| Crystal | Space group | System | Theory | Remark | Result |
|---|---|---|---|---|---|
| full-Heusler Co2MnSi | - | substitutional Ti impurity at the Co site, 1 in 16 | DFT-HSE06 | - | density of states within about 0.4 eV of the Fermi level 0.216 states/eV per atom; spin polarisation near the Fermi level 40.87 %; net spin moment of the cell 41.06 μB; largest spin moment on one atom 3.552 μB |
| perovskite EuH3Li | - | - | DFT-PBEsol | - | density of states within about 0.4 eV of the Fermi level 1.096 states/eV per atom; spin polarisation near the Fermi level 99.54 %; largest spin moment on one atom 6.744 μB |
| rock-salt CrN | - | substitutional As impurity at the Cr site, 1 in 16 | DFT (LDA) | not the ground state | density of states within about 0.4 eV of the Fermi level 1.011 states/eV per atom; spin polarisation near the Fermi level 51.04 %; net spin moment of the cell 31.38 μB; largest spin moment on one atom 2.108 μB |
| cubic Ti-Ru-Ni-Al compound TiRuNiAl | F-43m, no. 216 | neutral antisite Al on the Ru sublattice, 32-atom cell | DFT-PBEsol | - | density of states within about 0.4 eV of the Fermi level 0.670 states/eV per atom |
| tetragonal Mg-Sc-Ru compound MgSc3Ru2 | P4/mmm, no. 123 | - | DFT-r2SCAN | - | density of states within about 0.4 eV of the Fermi level 0.523 states/eV per atom |
| FeRh4Co | Pmmm | - | DFT-PBEsol | doubtful | density of states within about 0.4 eV of the Fermi level 1.336 states/eV per atom; spin polarisation near the Fermi level -1.65 %; largest spin moment on one atom 2.476 μB |
| orthorhombic Hf-Zr compound HfZr3 | Pmm2, no. 25 | neutral antisite Zr on the Hf sublattice, 32-atom cell | DFT-PBEsol | - | density of states within about 0.4 eV of the Fermi level 1.145 states/eV per atom |
| triclinic Cu-Ga-Al compound Cu7GaAl4 | P-1, no. 2 | neutral antisite Ga on the Al sublattice (next to 4 Al and 8 Cu), 24-atom cell | DFT-PBEsol | - | density of states within about 0.4 eV of the Fermi level 0.232 states/eV per atom |
| tetragonal Nb-Ru compound Nb5Ru3 | P4/mmm, no. 123 | neutral antisite Nb on the Ru sublattice (site 2 of 2), 32-atom cell | DFT-r2SCAN | - | density of states within about 0.4 eV of the Fermi level 0.921 states/eV per atom |
| tetragonal Y-Cu-Ga-Al compound Y2Cu4GaAl3 | P-4m2, no. 115 | neutral antisite Al on the Y sublattice, 30-atom cell | DFT-PBEsol | - | density of states within about 0.4 eV of the Fermi level 0.442 states/eV per atom |
| monoclinic Ti-Zn-Ga compound Ti5Zn2Ga5 | C2/m, no. 12 | - | DFT-r2SCAN | - | density of states within about 0.4 eV of the Fermi level 0.543 states/eV per atom |
| tetragonal Ta-Nb-W compound TaNbW2 | P4/mmm, no. 123 | - | DFT (LDA) | - | density of states within about 0.4 eV of the Fermi level 0.724 states/eV per atom |
| cubic Ir-Sn compound IrSn2 | Fm-3m, no. 225 | substitutional Li impurity at the Sn site, 1 in 16 | DFT-HSE06 | - | density of states within about 0.4 eV of the Fermi level 0.411 states/eV per atom |
| tetragonal Ru-Ir-Cu-Al compound RuIrCu2Al8 | P422, no. 89 | substitutional Zn impurity at the Cu site (next to 8 Al and 2 Ru), 1 in 8 | DFT-r2SCAN | - | density of states within about 0.4 eV of the Fermi level 0.406 states/eV per atom |
| tetragonal Y2Rh5P2 (yttrium rhodium phosphide) | P4/mmm, no. 123 | - | r2SCAN+SOC | - | density of states within about 0.4 eV of the Fermi level 0.452 states/eV per atom |
| tetragonal Mg-Hf-Zr compound MgHfZr6 | P4/mmm, no. 123 | substitutional Ti impurity at the Zr site (next to 4 Hf and 8 Zr), 1 in 24 | DFT-HSE06 | - | density of states within about 0.4 eV of the Fermi level 0.946 states/eV per atom |
| tetragonal Pd-Ni-Zn compound PdNiZn5 | P4/mmm, no. 123 | substitutional Fe impurity at the Ni site, 1 in 4 | DFT-r2SCAN | - | density of states within about 0.4 eV of the Fermi level 0.339 states/eV per atom; spin polarisation near the Fermi level -6.67 %; largest spin moment on one atom 2.432 μB |
| monoclinic Ge3Si5Ta2Ti2 | C2, no. 5 | neutral Si vacancy (next to 1 Ge, 4 Si, 3 Ta and 2 Ti), 24-atom cell | DFT-HSE06 | - | density of states within about 0.4 eV of the Fermi level 0.316 states/eV per atom |
| monoclinic Ge6Pd3Pt5Si2 | Pm, no. 6 | neutral Pt vacancy (next to 4 Ge, 2 Pd, 2 Pt and 2 Si), 32-atom cell | DFT-PBEsol | - | density of states within about 0.4 eV of the Fermi level 0.280 states/eV per atom |
| hexagonal Sr-Rh-Ga compound SrRh4Ga6 | P-6m2, no. 187 | neutral Ga vacancy (5-fold site), 33-atom cell | DFT-HSE06 | - | density of states within about 0.4 eV of the Fermi level 0.347 states/eV per atom |
| triclinic Ru-Pt-Ag-Cu compound RuPt5Ag4Cu4 | P1, no. 1 | - | HSEsol | - | density of states within about 0.4 eV of the Fermi level 0.427 states/eV per atom |
| trigonal As2Hf3Sb2Zr | P3m1, no. 156 | neutral antisite Hf on the Zr sublattice, 32-atom cell | DFT-PBEsol | - | density of states within about 0.4 eV of the Fermi level 0.279 states/eV per atom |
| trigonal Hf5Zr3C8 (hafnium zirconium carbide) | P3m1, no. 156 | - | TASK | - | density of states within about 0.4 eV of the Fermi level 0.180 states/eV per atom |
| Ba2Au | I4/mcm | - | DFT-HSE06 | - | density of states within about 0.4 eV of the Fermi level 0.824 states/eV per atom |